Computed values

With PET-OMat-S (machine-learned potential), we obtain for a neutral vacancy on the Sn sublattice (site 1 of 3) in Rh$_{6}$BSn$_{4}$ in P6$_{3}$/mmc, no. 194 (44-atom cell, from the pure elements) a ΔE$_{f}$ of 3.04 eV.
Calculations on I replacing Te (site 2 of 4) in Sb$_{6}$S$_{2}$Te$_{7}$ in C2/m, no. 12 (1 in 21) with HSE06 hybrid DFT yield a theoretical energy separation between the highest filled and lowest empty states of 0.000 eV.
With HSE06+D3, we obtain for a two-dimensional (2D) nanosheet of Sc$_{2}$CF$_{2}$ in R$\bar{3}$m, no. 166 (3 layers) a theoretical E$_{gap}$ of 1.91 eV.
With HSE06 hybrid DFT, we obtain for a neutral Pd monovacancy in AlPdV6 in Pm-3 (relative to the pure elements, supercell of 32 atoms) (remark: doubtful: it includes the strain energy of another functional's geometry) a ΔE$_{f}$ of 4.27 eV.
With PET-OMAD-S+D3(BJ) (machine-learned potential), we obtain for Ir$_{2}$Te$_{3}$ in Pbcn, no. 60 a G$_{VRH}$ of 61.90 GPa, an E$_{Hill}$ of 162.8 GPa, a maximum phonon frequency at Γ (simulation cell) of 238.7 cm^-1, a Poisson's ratio (Voigt–Reuss–Hill average) of 0.315, a longitudinal acoustic velocity (polycrystalline average) of 4.412 km/s and a transverse elastic wave velocity in the polycrystal of 2.293 km/s.
Calculations on Ti$_{2}$HfSiO$_{8}$ (010) in Imm2, no. 44 (9.7 Å film) with HSE06 hybrid DFT yield a theoretical direct band gap of 2.804 eV.
Calculations on AlAgAu$_{2}$ (110) in P4/mmm, no. 123 (4.4 Å film) with LDA (VWN) (remark: doubtful: it includes the strain energy of another functional's geometry) yield a surface energy σ of 1.21 J/m2.
With r2SCAN+rVV10, we obtain for MnCN$_{2}$ in R$\bar{3}$m, no. 166 a maximum local spin moment of 4.326 μB.
With HSE06 hybrid DFT, we obtain for Ge substituting for Ga (next to 4 P) in Ga3Al4P6As in R3m (1 in 9) a theoretical maximum bandgap in the neighbourhood of the Fermi energy of 1.409 eV and a theoretical energy separation between the highest filled and lowest empty states of 0.000 eV.
With DFT (PBEsol), we obtain for Fe$_{2}$CoSe$_{4}$ (010) in C2/m, no. 12 (6.9 Å film) a theoretical E$_{gap}$ of 0.00 eV.
With HSE03, we obtain for NbTi$_{4}$N$_{4}$ (100) in I4/m, no. 87 (13.3 Å film) a mean density of states in a window of roughly ±0.2 eV centred on E$_{F}$ of 0.368 states/eV per atom.
With HSE06 hybrid DFT, we obtain for Rb$_{2}$K$_{4}$AsBi in Amm2, no. 38 a theoretical E$_{gap}$ of 0.35 eV.